DFT results

YPdGe2 [No. 12], point defect Au_{Pd}, 1-in-8 replacement; r²SCAN (remark: doubtful: a label or description may not fit the structure that was computed); mean distance from the doped site to its 5 nearest neighbours 2.669 Å
La2W2O9 [P-1], Ag substituting for W (5-fold site), 1 in 4; HSE06 (remark: doubtful: the cells may differ in a second way, such as a distortion that only some of them made, so their differences needn't come from the stated change); mean distance from the doped site to its 5 nearest neighbours 2.154 Å
alpha-V2O5, point defect Te_{V}, 1-in-8 replacement; r²SCAN; mean distance from the doped site to its 5 nearest neighbours 1.893 Å
Ba2In2O5 [No. 15], point defect Zn_{In}, 1-in-8 replacement; r²SCAN (remark: doubtful: the result may have an error that comes from the set-up or the analysis); mean distance from the doped site to its 5 nearest neighbours 2.170 Å